Within r²SCAN+rVV10, monoclinic zirconia (P21/c) (remark: without LO-TO splitting) is found to have a top zone-centre optical mode of 749 cm⁻¹. As measured, it has a highest zone-centre phonon of 757 cm⁻¹ (monoclinic, highest Raman-active mode, Raman spectroscopy).

RbIO3 (rubidium iodate) (R3m) was studied in r²SCAN (remark: without LO-TO splitting), where its top zone-centre optical mode equals 754 cm⁻¹.

LiLuZnF6 (P312) was studied in r²SCAN (remark: without LO-TO splitting), where its top zone-centre optical mode equals 524 cm⁻¹.

Within r²SCAN, NaTlSe (F-43m) (remark: without LO-TO splitting) is found to have a top zone-centre optical mode of 177 cm⁻¹.

PdInGaTe4 (I-4) was studied in r²SCAN+rVV10 (remark: without LO-TO splitting), where its top zone-centre optical mode equals 216 cm⁻¹.

KBe2(BO3)F2 (KBBF) (R-3c) was studied in r²SCAN+rVV10 (remark: without LO-TO splitting), where its top zone-centre optical mode equals 1312 cm⁻¹.

Within r²SCAN+rVV10, SrAg2Br4 (I422) (remark: without LO-TO splitting) is found to have a top zone-centre optical mode of 167 cm⁻¹.

Within r²SCAN, Mg3WO6 (R3) (remark: without LO-TO splitting) is found to have a top zone-centre optical mode of 821 cm⁻¹.

Li5Ta5W3O24 (R3) was studied in r²SCAN (remark: without LO-TO splitting), where its top zone-centre optical mode equals 975 cm⁻¹.

K2AlF5 (P4/mmm) was studied in r²SCAN+rVV10 (remark: without LO-TO splitting), where its top zone-centre optical mode equals 641 cm⁻¹.

K2TiS3 (Cmcm) was studied in r²SCAN (remark: without LO-TO splitting), where its top zone-centre optical mode equals 477 cm⁻¹.

Within r²SCAN, Li2BAsO4 (Cc) (remark: without LO-TO splitting) is found to have a top zone-centre optical mode of 1440 cm⁻¹.

Na2(NO2)(NO3) (C2) was studied in r²SCAN (remark: without LO-TO splitting), where its top zone-centre optical mode equals 1399 cm⁻¹.

CsNbWO6 (Imma) was studied in HSE (remark: without LO-TO splitting), where its top zone-centre optical mode equals 971 cm⁻¹.

Sr2(S2O7)(SO4) (P1) was studied in r²SCAN+rVV10 (remark: without LO-TO splitting), where its top zone-centre optical mode equals 1290 cm⁻¹.

Li2MgF4 (Cmmm) was studied in r²SCAN (remark: without LO-TO splitting), where its top zone-centre optical mode equals 582 cm⁻¹.

Within r²SCAN, Ca2TiGeO6 (P21/c) (remark: without LO-TO splitting) is found to have a top zone-centre optical mode of 824 cm⁻¹.

KLuF4 (potassium lutetium tetrafluoride) (Cmcm) was studied in r²SCAN+rVV10 (remark: without LO-TO splitting), where its top zone-centre optical mode equals 554 cm⁻¹.

LiZnVO4 (Cmcm) was studied in r²SCAN (remark: without LO-TO splitting), where its top zone-centre optical mode equals 894 cm⁻¹.

ThRuTe (F-43m) was studied in r²SCAN (remark: without LO-TO splitting), where its top zone-centre optical mode equals 151 cm⁻¹.

Within r²SCAN, AgTaO3 (silver tantalate) (R-3c) (remark: without LO-TO splitting) is found to have a top zone-centre optical mode of 927 cm⁻¹.

Within HSE, Na2BaMg(PO4)2 (P-3m1) (remark: without LO-TO splitting) is found to have a top zone-centre optical mode of 1141 cm⁻¹.

Na4Li3Mo3O12Cl (P-43n) was studied in r²SCAN (remark: without LO-TO splitting), where its top zone-centre optical mode equals 924 cm⁻¹.

LiAu(OH)2 (Pccm) was studied in r²SCAN+D4 (remark: without LO-TO splitting), where its top zone-centre optical mode equals 3733 cm⁻¹.

Within r²SCAN, NaSbTe2 (P63/mmc) (remark: without LO-TO splitting) is found to have a top zone-centre optical mode of 172 cm⁻¹.

Within GGA-PBEsol, TlGe2SbSe6 (P1) (remark: without LO-TO splitting) is found to have a top zone-centre optical mode of 287 cm⁻¹.

KCd6(P3O10)(P2O7)2 (P21/m) was studied in r²SCAN (remark: without LO-TO splitting), where its top zone-centre optical mode equals 1213 cm⁻¹.

Te6O11Cl2 (P21) was studied in r²SCAN (remark: without LO-TO splitting), where its top zone-centre optical mode equals 812 cm⁻¹.

Within r²SCAN+rVV10, KGe5P7 (Pmc21) (remark: without LO-TO splitting) is found to have a top zone-centre optical mode of 434 cm⁻¹.

PaPS (P21/c) was studied in r²SCAN+rVV10 (remark: without LO-TO splitting), where its top zone-centre optical mode equals 351 cm⁻¹.

Within r²SCAN, scheelite-type lithium scandium tetrafluoride (remark: without LO-TO splitting) is found to have a top zone-centre optical mode of 528 cm⁻¹.

beta-LiAsSe2 was studied in r²SCAN (remark: without LO-TO splitting), where its top zone-centre optical mode equals 282 cm⁻¹.